Computed values

Compound	Space group	System	Functional	Calculated energy gap [eV]
CdAl4As2P2S	Pm	-0.75% biaxial strain in the (001) plane	HSEsol	1.99
I2 K1 Tl1	R-3m	at 4 GPa	N12	2.82